{"compound": "Ag₃Ta₅S₁₂", "space_group": "Cm", "method": "DFT (r2SCAN)", "net magnetic moment [μB/atom]": 0.00}
{"compound": "WCoB", "space_group": "Pnma", "method": "r²SCAN+rVV10", "net magnetic moment [μB/atom]": 0.00}
{"compound": "CsMnTe2", "space_group": "I-4m2", "method": "r²SCAN+rVV10", "net magnetic moment [μB/atom]": 1.00}
{"compound": "Ta₄ReSb₄", "space_group": "I4/m", "method": "DFT (r2SCAN)", "net magnetic moment [μB/atom]": 0.00}
{"compound": "Ni2Be5", "space_group": "P6/mmm", "method": "DFT (r2SCAN)", "net magnetic moment [μB/atom]": 0.00}
{"compound": "Sb₂OCl₈", "space_group": "P1̄", "method": "r²SCAN+D3", "net magnetic moment [μB/atom]": 0.00}
{"compound": "NiCu₆Sn₂", "space_group": "P3m1", "method": "DFT (r2SCAN)", "net magnetic moment [μB/atom]": 0.00}
{"compound": "Ta₂VCoB₄", "space_group": "Amm2", "method": "DFT (r2SCAN)", "net magnetic moment [μB/atom]": 0.00}
{"compound": "AgBiSnSe3", "space_group": "C2/m", "method": "DFT (r2SCAN)", "net magnetic moment [μB/atom]": 0.00}
{"compound": "CuNb2S4", "space_group": "R3m", "method": "DFT (r2SCAN)", "net magnetic moment [μB/atom]": 0.00}
{"compound": "MgTiSb₂O₆", "space_group": "R3", "method": "r²SCAN+rVV10", "net magnetic moment [μB/atom]": 0.00}
{"compound": "LiScTe₂", "space_group": "P3̄m1", "method": "DFT (r2SCAN)", "net magnetic moment [μB/atom]": 0.00}
{"compound": "Cs₂LiBi", "space_group": "Cmcm", "method": "r²SCAN+rVV10", "net magnetic moment [μB/atom]": 0.00}
{"compound": "magnesium metavanadate (MgV₂O₆)", "space_group": "C2/c", "method": "DFT (r2SCAN)", "net magnetic moment [μB/atom]": 0.00}
{"compound": "Lu₂Sc₇Cl₁₁", "space_group": "Amm2", "method": "DFT (r2SCAN)", "net magnetic moment [μB/atom]": 0.02}
{"compound": "Sr3(BO3)P", "space_group": "P63/mmc", "method": "DFT (PBE)", "net magnetic moment [μB/atom]": 0.00}
{"compound": "Sr₅Y₂Mn₂O₁₀", "space_group": "R3̄m", "method": "r²SCAN+U", "net magnetic moment [μB/atom]": 0.00}
{"compound": "Cs₂Zn₃O₄", "space_group": "C2/c", "method": "hybrid DFT (HSE06)", "net magnetic moment [μB/atom]": 0.00}
{"compound": "ZrTa₃Nb₂N₃", "space_group": "Cm", "method": "DFT (PBE)", "net magnetic moment [μB/atom]": 0.00}
{"compound": "KAgCuO₄", "space_group": "C2/m", "method": "DFT (r2SCAN)", "net magnetic moment [μB/atom]": 0.14}
{"compound": "hexagonal gallium(II) telluride", "method": "r²SCAN+D4", "net magnetic moment [μB/atom]": 0.00}
{"compound": "PbMg(TeO₃)₂", "space_group": "P3m1", "method": "DFT (r2SCAN)", "net magnetic moment [μB/atom]": 0.00}
{"compound": "RbFeTe₂", "space_group": "I4̄m2", "method": "r²SCAN+rVV10", "net magnetic moment [μB/atom]": 0.00}
{"compound": "ThOsI", "space_group": "P6₃/mmc", "method": "r²SCAN+rVV10", "remark": "the magnetic order is undecided", "net magnetic moment [μB/atom]": 0.19}